Task: estimate the ωB97X-D3(BJ) result for gaseous IrCp(N2)⁺ (doublet, cation of: (cyclopentadienyl)(dinitrogen)iridium).
Answer: net Hirshfeld charge on the Ir atom 0.36 e, Hirshfeld charge of the cyclopentadienyl ligand 0.48 e, Hirshfeld charge on the dinitrogen ligand 0.16 e, Hirshfeld spin population on the Ir atom 0.64, Hirshfeld spin density on the cyclopentadienyl ligand 0.27 and Hirshfeld spin population on the dinitrogen ligand 0.09

Task: estimate the ωB97X-D3(BJ) result for gaseous Ir(acac)(chd)⁻ (doublet, anion of: (acetylacetonato)(1,3-cyclohexadiene)iridium).
Answer: net Hirshfeld charge on the Ir atom 0.25 e, q_Hirshfeld(acac) -0.90 e, Hirshfeld charge on the 1,3-cyclohexadiene ligand -0.35 e, Hirshfeld spin population on the Ir atom 0.01, Hirshfeld spin population on the acetylacetonato ligand 0.97 and Hirshfeld spin population on the 1,3-cyclohexadiene ligand 0.01

Q: What does ωB97X-D3(BJ) give for gaseous IrBr⁻ (quartet, anion of: iridium monobromide) (remark: a ground state's spin is unsure)?
A: The net Hirshfeld charge on the Ir atom is -0.53 e, the net Hirshfeld charge on the Br atom is -0.47 e, the Hirshfeld spin population on the Ir atom is 2.80 and the Hirshfeld spin population on the Br atom is 0.20.

Task: estimate the ωB97X-D3(BJ) result for gaseous Ir(OMe)⁻ (doublet, anion of: methoxoiridium) (remark: a ground state's spin is unsure).
Answer: net Hirshfeld charge on the Ir atom -0.57 e, Hirshfeld (stockholder) charge of coordinated methoxide -0.43 e, Hirshfeld spin population on the Ir atom 0.99 and OCH3 group spin population (Hirshfeld) 0.01

Task: estimate the ωB97X-D3(BJ) result for gaseous IrO2H (name: hydridodioxoiridium).
Answer: net Hirshfeld charge on the Ir atom 0.45 e, net charge on each O atom from Hirshfeld population analysis -0.23 e and net Hirshfeld charge on the H atom 0.02 e

Task: estimate the ωB97X-D3(BJ) result for gaseous IrHCl2⁻ (doublet, anion of: dichlorohydridoiridium).
Answer: net Hirshfeld charge on the Ir atom -0.16 e, net Hirshfeld charge on the H atom -0.05 e, net charge on each Cl atom from Hirshfeld population analysis -0.40 e, Hirshfeld spin population on the Ir atom 0.86, Hirshfeld spin population on the H atom -0.01 and Hirshfeld atomic spin population of each Cl 0.07

Task: estimate the ωB97X-D3(BJ) result for gaseous Ir(NH2)2⁺ (triplet, cation of: diamidoiridium) (remark: a ground state's spin is unsure).
Answer: net Hirshfeld charge on the Ir atom 0.66 e, charge on each amido ligand (Hirshfeld) 0.17 e, Hirshfeld spin population on the Ir atom 1.58 and sum of Hirshfeld atomic spin populations within each NH2 ligand 0.21